Computed values

When gaseous CrCp(CO)(NO) (name: carbonyl(cyclopentadienyl)(nitrosyl)chromium) is calculated with ωB97M-V//ωB97X-D3(BJ) (remark: spin-contaminated), the anion relaxation energy (E_relaxed − E_neutral geometry) is -0.25 eV.